## monoclinic Al₆Ga [C2/m], neutral Al vacancy (V_Al) (next to 12 Al), aluminum-rich, 35 atoms/cell
MACE-MPA-0 (machine-learned potential) results
formation energy E_f: 0.7 eV

## tetragonal Al₃Cu₂Co [P4/mmm], neutral Co on the Al site (Co_Al) (next to 6 Al and 8 Cu), 24-atom supercell, referenced to the pure elements
DFT-LDA results
remark: doubtful: it includes the strain energy of another functional's geometry
formation energy E_f: 0.5 eV

## monoclinic ordered PdPtGe₀.₅Si₁.₅ [Pm], neutral Pd vacancy (V_Pd) (next to 2 Ge, 4 Pt and 4 Si), 32-atom supercell, referenced to the pure elements
PET-OMAD-S (machine-learned potential) results
formation energy E_f: 1.6 eV

## tetragonal ordered Hf₀.₂₅Zr₀.₇₅O₂ [I4̄2m], neutral H at an interstitial site (Hᵢ), 24-atom supercell, referenced to the pure elements
DFT (PBEsol) results
remark: doubtful: it includes the strain energy of another functional's geometry
formation energy E_f: 2.3 eV

## zinc-blende aluminium phosphide, neutral P vacancy (V_P), phosphorus-rich, 54 atoms/cell
r2SCAN+D3(BJ) results
formation energy E_f: 4.9 eV

## rhombohedral aluminium sulfide (Al₂S₃) [R3̄c], neutral F at an interstitial site (Fᵢ), aluminum-rich, 30 atoms/cell
SevenNet-l3i5+D3(BJ) (machine-learned potential) results
formation energy E_f: -1.4 eV

## trigonal AlGa₂P₂As [P3m1], neutral Al interstitial (Alᵢ), 24-atom supercell, referenced to the pure elements
DFT (PBEsol) results
remark: doubtful
formation energy E_f: 3.5 eV

## monoclinic ordered CdS₀.₅Se₀.₅ [Pm], neutral S vacancy (V_S) (site 4 of 4), 32-atom supercell, referenced to the pure elements
PET-OMat-S (machine-learned potential) results
formation energy E_f: 2.5 eV

## cubic InTi₃N₄ [Pm3̄m], neutral Ti on the In site (Ti_In), 32-atom supercell, referenced to the pure elements
DFT-LDA results
remark: doubtful: it includes the strain energy of another functional's geometry
formation energy E_f: -6.7 eV

## SnSi4C5 [P3m1], neutral Si-on-Sn antisite, 40-atom cell, from the pure elements
DFT-LDA results
remark: doubtful: it includes the strain energy of another functional's geometry
formation energy E_f: -2.7 eV

## trigonal ordered In₀.₅Ga₀.₅S₀.₂₅Se₀.₇₅ [P3m1], neutral Se on the S site (Se_S), +1% biaxial strain in the (0001) plane of the ordered structure, 32-atom supercell, referenced to the pure elements
SevenNet-0+D3(BJ) (machine-learned potential) results
formation energy E_f: 0.1 eV

## K2CaC2O6 [R-3m], neutral K vacancy, 33-atom cell, from the pure elements
DFT-LDA results
remark: doubtful: it includes the strain energy of another functional's geometry
formation energy E_f: 4.3 eV

## orthorhombic NiCo₂FeB₄ [Amm2], neutral N at an interstitial site (Nᵢ), 24-atom supercell, referenced to the pure elements
WC results
remark: doubtful: it includes the strain energy of another functional's geometry
formation energy E_f: 3.7 eV

## LaIBr [P-6m2], neutral Br-on-I antisite, 24-atom cell, from the pure elements
PBE+D3(BJ) results
formation energy E_f: -0.4 eV

## rhombohedral NiCoSi₄ [R3̄m], neutral Co on the Si site (Co_Si) (4-fold site), 24-atom supercell, referenced to the pure elements
rev-vdW-DF2 results
remark: doubtful: it includes the strain energy of another functional's geometry
formation energy E_f: 1.1 eV

## cubic Sc₂CoLi [Fm3̄m], neutral Sc vacancy (V_Sc), 32-atom supercell, referenced to the pure elements
DFT (r2SCAN) results
formation energy E_f: 2.2 eV

## trigonal ordered MoS₀.₇₅Te₁.₂₅ [P3m1], neutral O at an interstitial site (Oᵢ), 36-atom supercell, referenced to the pure elements
DFT (PBE) results
remark: doubtful: it includes the strain energy of another functional's geometry
formation energy E_f: -0.7 eV

## trigonal platinum dibismuthide [P31m], neutral Bi vacancy (V_Bi) (site 3 of 3), platinum-rich, 27 atoms/cell
DFT (PBE) results
formation energy E_f: 0.9 eV

## tetragonal CuBiSeO [P4/nmm], neutral Bi vacancy (V_Bi), 32-atom supercell, referenced to the pure elements
SevenNet-0 (machine-learned potential) results
formation energy E_f: 0.7 eV

## Li8PbO6 [R-3], neutral O vacancy, 30-atom cell, from the pure elements
MACE-MPA-0 (machine-learned potential) results
formation energy E_f: 3.5 eV

## rhombohedral yttrium orthoaluminate (YAlO₃) [R32], neutral Al vacancy (V_Al), 40-atom supercell, referenced to the pure elements
PET-OMat-S (machine-learned potential) results
formation energy E_f: 8.6 eV

## ZrNi4Zn [F-43m], neutral Ni vacancy, 24-atom cell, from the pure elements
MACE-MPA-0 (machine-learned potential) results
formation energy E_f: 1.5 eV

## 6H-SiC [P63mc], neutral C vacancy (site 1 of 3), 48-atom cell, C-rich
revPBE results
remark: doubtful: it includes the strain energy of another functional's geometry
formation energy E_f: 4.1 eV

## rhombohedral ordered ZnSn₀.₅Ge₀.₅O₃ [R3], neutral Zn on the Ge site (Zn_Ge), 40-atom supercell, referenced to the pure elements
DFT (PBEsol) results
formation energy E_f: 4.3 eV

## M'-yttrium tantalate [P2/c], neutral O vacancy (V_O) (3-fold site), 24-atom supercell, referenced to the pure elements
DFT (PBE) results
remark: doubtful: it includes the strain energy of another functional's geometry
formation energy E_f: 6.4 eV

## trigonal WZrS₃Se [P3m1], neutral S on the Se site (S_Se), 24-atom supercell, referenced to the pure elements
PET-MAD-S 1.6 (machine-learned potential) results
remark: doubtful: it includes the strain energy of another functional's geometry
formation energy E_f: -0.5 eV

## gamma-Si3N4 [Fd-3m], neutral N vacancy, 28-atom cell, Si-rich
DFT (PBE) results
formation energy E_f: 3.2 eV

## hexagonal ordered W₀.₅Mo₀.₅STe [P6̄m2], neutral H at an interstitial site (Hᵢ), 24-atom supercell, referenced to the pure elements
optB86b-vdW results
remark: doubtful: it includes the strain energy of another functional's geometry
formation energy E_f: 0.3 eV

## trigonal WTaSi₂C₄ [P3m1], neutral Ta vacancy (V_Ta), 32-atom supercell, referenced to the pure elements
DFT (PBE) results
formation energy E_f: 3.5 eV

## HgZnTe2 [P-4m2], neutral Zn interstitial, 32-atom cell, from the pure elements
DFT (PBEsol) results
formation energy E_f: 1.8 eV

## trigonal ordered Sn₀.₂₅Si₁.₂₅Ge₀.₅C [P3m1], neutral Si on the Ge site (Si_Ge) (3-fold site), 48-atom supercell, referenced to the pure elements
SevenNet-l3i5 (machine-learned potential) results
remark: doubtful: it relaxed to a cell whose proportions differ from the given one's by over 8%
formation energy E_f: 0.0 eV

## orthorhombic Al₂NiCo [Imm2], neutral Co vacancy (V_Co) (site 1 of 3), 24-atom supercell, referenced to the pure elements
LAK results
remark: doubtful: it includes the strain energy of another functional's geometry
formation energy E_f: 1.2 eV